Simulation summary

Within r²SCAN, tetragonal NbPd14Al in P4/mmm is found to have an a of 5.539 angstrom and a unit-cell parameter c of 7.786 angstrom.
Ti3AsN in Cmcm was studied in OFR2, where its average DOS within approximately ±0.4 eV of the Fermi level equals 0.535 states/eV per atom.
A neutral Ni-on-Ge antisite defect in rhombohedral Sr2NiGe in R3m (28-atom supercell, referenced to the pure elements) was studied in optPBE-vdW (remark: doubtful: it includes the strain energy of another functional's geometry), where its defect formation enthalpy ΔHf equals 1.19 eV.
Within PET-OMat-S (machine-learned potential), the (11-20) surface of Ta2AlC MAX phase in P63/mmc (7.7 Å film) is found to have a surface energy per unit area of 2.64 J/m^2.
Within HSE03, orthorhombic Al2Co2Ni2CuAg in Cmmm is found to have a magnetization M of 0.44 Bohr magnetons per atom.
Within AM05, Pd replacing Pt (site 2 of 3) in rhombohedral La3Pt4 in R-3 (1 in every 16 substituted) (remark: doubtful: it includes the strain energy of another functional's geometry) is found to have a ΔE_sub of 0.40 eV.
A neutral missing Ga atom in Heusler TiFe2Ga (cell size N_atoms = 32) was studied in PBEsol, where its average DOS within approximately ±0.4 eV of the Fermi level equals 0.807 states/eV per atom, its DOS spin polarization near EF equals -55.31 %, its net μ_spin per cell equals 10.48 Bohr magnetons and its max. atomic spin moment ms equals 1.420 Bohr magnetons.
Within HSE06, a (100)-oriented surface of tetragonal YNiSiN in P4/nmm (film thickness 5.4 Å) (remark: doubtful) is found to have an average DOS within approximately ±0.2 eV of the Fermi level of 0.277 states/eV per atom.
Within HSE06, a (11-20)-oriented surface of rhombohedral Ba2AuO2I in R-3m (film thickness 10.8 Å) is found to have a calculated band gap of 3.08 eV.
Y2Mn2ReNiSi4 in I-4 was studied in r²SCAN, where its V/N equals 16.3 Å^3/atom.
A neutral missing S atom (site 2 of 3) in hexagonal La3CrAlS7 in P63 (cell size N_atoms = 24) was studied in r²SCAN, where its net μ_spin per cell equals 8 Bohr magnetons and its max. atomic spin moment ms equals 3.697 Bohr magnetons.
Sc5Bi3S in P63/mcm was studied in HSE06, where its B0 equals 79 GPa.
monoclinic CaSn2Sb2 in P21/m was studied in PBEsol (remark: doubtful: the k-mesh, or the interpolation on it, may be too coarse), where its a equals 4.585 angstrom, its lattice parameter b equals 4.490 angstrom and its unit-cell parameter c equals 13.27 angstrom.
Within r²SCAN, Ba7Bi3O2 in I4/mmm is found to have an a of 5.379 angstrom and a unit-cell parameter c of 29.49 angstrom.
LiTaNb2O8 in P-1 was studied in r²SCAN, where its ε∞ (isotropic average) equals 5.017 and its direction-averaged n(0) equals 2.240.
Within LDA, cubic Co3PtAl4 in Im-3m is found to have an average DOS within approximately ±0.4 eV of the Fermi level of 0.554 states/eV per atom, a DOS spin polarization near EF of 11.57 % and a max. atomic spin moment ms of 0.367 Bohr magnetons.
A neutral missing Ag atom (site 1 of 3) in monoclinic Ba6Ag5Ga in C2/m (cell size N_atoms = 24) was studied in PBEsol, where its average DOS within approximately ±0.4 eV of the Fermi level equals 0.812 states/eV per atom.
A neutral P-on-Ga antisite defect (site 2 of 2) in tetragonal In3Ga3Al2P8 in P-4 (cell size N_atoms = 32) was studied in r²SCAN, where its average outward breathing displacement of the defect's nearest neighbours equals 0.010 angstrom and its maximum displacement of a host atom from its unrelaxed position equals 0.044 angstrom.
Within PBEsol, tetragonal MnFe2Ni3 in P4/mmm is found to have an a of 2.446 angstrom, a unit-cell parameter c of 10.68 angstrom, a ρ_calc of 8.914 g/cm³, a mean NN distance of 2.446 angstrom and a shortest interatomic distance of 2.446 angstrom.
Within HSE06+D3(BJ), a nanosheet of monoclinic Hf2Sn3Se10 in C2/m (1-layer slab) (remark: doubtful) is found to have a CBM depth below vacuum of 5.97 eV.
Sb substituting for Se in Ta3ReS6Se2 in Cm (1 in 4) was studied in rVV10, where its ΔE_sub equals 1.78 eV.
Within r²SCAN, trigonal BaSrPt in P3m1 is found to have a V/N of 42.5 Å^3/atom.
Al replacing Fe in orthorhombic MnFeGe in Pmmn (1 in every 8 substituted) was studied in r²SCAN, where its average DOS within approximately ±0.4 eV of the Fermi level equals 0.520 states/eV per atom, its DOS spin polarization near EF equals -26.50 %, its net μ_spin per cell equals 41.04 Bohr magnetons and its max. atomic spin moment ms equals 3.408 Bohr magnetons.
tetragonal Zr2Co2Sn in P4/mbm was studied in PBEsol, where its average DOS within approximately ±0.2 eV of the Fermi level equals 0.807 states/eV per atom, its arithmetic mean of the Voigt and Reuss shear moduli equals 59.46 GPa, its Young's modulus (Voigt–Reuss–Hill average) equals 158.2 GPa, its second-order elastic constant C11 equals 226.9 GPa, its second-order elastic constant C12 equals 115.5 GPa and its second-order elastic constant C13 equals 126.2 GPa.
Within HSE06, a (100)-oriented surface of tetragonal Nb6MoCr in I4/mmm (film thickness 11.3 Å) is found to have a calculated band gap of 0.00 eV.
monoclinic CsAgTeS3 in P21/c was studied in PBEsol, where its Debye temperature from elastic constants equals 167.2 K.
A (010)-oriented surface of monoclinic ScHf5C6 in C2/m (film thickness 14.7 Å) was studied in HSE12s, where its average DOS within approximately ±0.2 eV of the Fermi level equals 0.226 states/eV per atom.
Within HSE06+D3(BJ), monoclinic NiTa2Se6 in C2/m is found to have an average DOS within approximately ±0.2 eV of the Fermi level of 0.146 states/eV per atom.
Within r²SCAN, Na replacing Ti in half-Heusler TiPtGe (1 in every 8 substituted) is found to have a ΔE_sub of 3.32 eV.
Within SG4, a (001)-oriented surface of tetragonal CuIn4 in P4/nbm (film thickness 5.8 Å) is found to have an average DOS within approximately ±0.2 eV of the Fermi level of 0.453 states/eV per atom.
A neutral Fe-on-Mn antisite defect in cubic ScMnFe4 in F-43m (cell size N_atoms = 24) was studied in PBEsol+DMFT, where its largest screened d-shell local moment in the paramagnetic phase equals 3.716 Bohr magnetons and its largest unscreened (instantaneous) d-shell local moment equals 3.839 Bohr magnetons.
The (001) surface of BaCuGa2 in Cmcm (14.2 Å film) was studied in HSE06 (remark: doubtful), where its average DOS within approximately ±0.2 eV of the Fermi level equals 0.360 states/eV per atom.